At the PBE0-D3(BJ)//ωB97X-D3(BJ) level, the gas-phase dissociative ionization e⁻ + Zn(OH)(acac) → Zn(OH)⁺ + acac + 2 e⁻ (acac: acetylacetonato) (remark: not checked against measurements) shows a reaction threshold energy from thermochemistry at 0 K of 12.71 eV.

According to a mean-field microkinetic model on r2SCAN+rVV10//rev-vdW-DF2 (worse than guessing on published processes), thermal ALD of Al3Sc on Al/Sc-terminated Al3Sc(111) from Sc(Me-amd)Cp2, then Al(CH3)2Cl, then H2 (doses: 10 Pa for 2 s then 100 Pa for 10 s then 100 Pa for 10 s, with 5 s purges, Me-amd: N,N'-dimethylacetamidinate) (remark: this model missed its lab check; the model has no sink for the precursor's carbon, so any that stays limits growth; saturation is unsure, as dense layers rebuild the surface; no growth of Al3Sc, with solid AlN favoured; that may be false, as this functional puts deposition too far uphill) has a net Al GPC at 100 °C of 0.00 atoms/nm² and a net Sc GPC at 100 °C of 0.00 atoms/nm².

According to r2SCAN, an O atom (bonded to 3 In and 1 Zn; 2.98 Å from the defect) at an O vacancy holding two H (charge 0; as two H on metals; the missing O was bonded to 3 In and 1 Zn; nearest metals In at 2.0 Å, In at 2.5 Å, Zn at 2.5 Å, In at 2.7 Å and In at 2.8 Å) in a-InGaZnO (In:Ga:Zn = 5:1:3) (remark: such values missed their lab check; a learned potential made the glass; includes a lasting rearrangement of the glass) has a C_Q(¹⁷O) of 1.81 MHz and an electric field gradient asymmetry parameter of 0.82.

According to optB86b-vdW, a bilayer of H-WSTe (S-W-Te from the bottom) on WSe2 in AbA CbC stacking (sites lettered from the bottom, anions in capitals, strained to a common lattice) (remark: not checked against measurements) has an electrostatic potential difference (vacuum above minus vacuum below) of 1319.3 mV, an ω_shear (rigid layers) of 12.5 cm⁻¹ and an interlayer breathing mode frequency in the rigid-layer approximation of 23.7 cm⁻¹.

At the PBEsol level, Hf0.5Zr0.5O2:Gd (Pca2₁, 12.5% cation-site substitution, 3.12% of O sites vacant for charge balance) ((001)-oriented film at 0% biaxial strain, single Hf14Zr14Gd4O62 special quasirandom structure) (remark: not checked against measurements) shows a direction-averaged clamped-strain static permittivity of 25.6, a static dielectric constant normal to the film at fixed strain of 28.9, an ε_∞ (mean) of 5.17, an ε_11^S (static, a = long axis) of 21.9, a low-frequency dielectric constant along [010], clamped cell of 26.0 and a static dielectric constant along the polar c axis at fixed strain of 28.9.

At the r2SCAN level, polar orthorhombic (Pca21) Hf0.5Zr0.5O2 with Al on 3.12% of the cation sites, Ga on 3.12% of the cation sites and compensating vacancies on 1.56% of the O sites (stress-free, one quasi-random Hf15Zr15AlGaO63 cell, uniform polarization reversal through the tetragonal structure) (remark: the same calculation in r2SCAN+rVV10 missed its lab check; the tetragonal structure is distorted; real films switch at far lower fields) shows an intrinsic coercive field from the maximum slope of the switching path, forward of 8.5 MV/cm and an intrinsic coercive field from the maximum slope of the switching path, backward of 5.5 MV/cm.

At the transition-state theory on r2SCAN+rVV10 level, tricarbonyl(2,3-dimethylbutadiene)ruthenium adsorbed on a full inhibitor layer of trimethoxy(propyl)silane (bound by Si(nPr)(OMe)3 → SiC5H13O2* + CH3O*; 1.7 per nm²), less one molecule per cell, on pristine TiN(100) (lateral cell area: 1.78 nm²) (remark: not checked against measurements; with estimated vibrations) shows an Arrhenius activation energy of molecular desorption at 250 °C of 1.72 eV, a log10 of the desorption prefactor of the molecularly adsorbed species in s⁻¹ at 250 °C of 20.4, a base-10 logarithm of the rate constant for desorption of the intact molecule in s⁻¹ at 150 °C of -0.1, a base-10 logarithm of the rate constant for desorption of the intact molecule in s⁻¹ at 250 °C of 3.8 and a base-10 logarithm of the rate constant for desorption of the intact molecule in s⁻¹ at 350 °C of 6.5.

At the transition-state theory on ωB97M-V//r2SCAN+rVV10 level, the reaction O-[C3H9Si]* + HfCl4 → O-HfCl3* + [C3H9Si]Cl at a full inhibitor layer of (dimethylamino)trimethylsilane (bound by SiMe3(NMe2) + H* → SiC3H9* + C2H7N; 3.4 per nm²), less one molecule per cell, on amorphous TiO2 with 4.1 OH per 100 Å² of surface (1.46 nm² periodic slab, gas held at 10 Pa) (remark: not checked against measurements; one patch of a glass that a learned potential made; with estimated vibrations) shows a log10 of the first-order rate constant for reaction of the adsorbed species, in s⁻¹, at 250 °C of -5.1.

At the ωB97X-D3(BJ) level, the gas-phase reaction MoOCl4 + C6H5OH → MoO(OC6H5)Cl3 + HCl (second reactant: a molecular model of a phenolic hydroxyl; surface modeled: an oxidised carbon mask, or a resist) shows an entropy of the singlet transition state relative to the separated reactants at 298 K and 1 bar of -177.9 J/(mol K) and a zero-point vibrational energy contribution to the enthalpy of activation from separated reactants along the singlet path of -10.6 kJ/mol.

According to LAK on r2SCAN geometries, an O atom (bonded to 2 In, 1 Ga and 1 Zn; 2.52 Å from the defect) at an O vacancy holding one H (charge -1; as H on metal; the missing O was bonded to 2 In, 1 Ga and 1 Zn; nearest metals Zn at 1.8 Å, In at 1.8 Å, Zn at 2.5 Å, In at 2.7 Å and In at 3.5 Å) in a-InGaZnO (In:Ga:Zn = 4:1:1) (remark: such values missed their lab check; a learned potential made the glass; it may ionize in a larger cell; metals trap two of the electrons, and in HSE06 such forms are almost never as stable as charge +1; the sign means little, as η is near 1) has a C_Q(¹⁷O) of 2.69 MHz.

According to CCSD(T)//ωB97X-D3(BJ), the electron-induced dipolar dissociation of gaseous SnF2 into F⁻ and SnF⁺ (remark: not checked against measurements) has a reaction threshold energy from thermochemistry at 0 K of 9.16 eV.

At the rev-vdW-DF2 on r2SCAN+rVV10 geometries level, one CO molecule in methylated silica glass (SiCOH) with three Si atoms for every two methyl groups (simulation cell Si27C18O45H54) (guest in the most stable position of one cell, its centre 2.77 Å from the nearest atom of the empty glass, nearest guest–host pair C–H at 2.60 Å) (remark: not checked against measurements; the glass is a bond-switching model) shows an incorporation energy E_inc (free-gas reference, negative means bound) of -0.22 eV.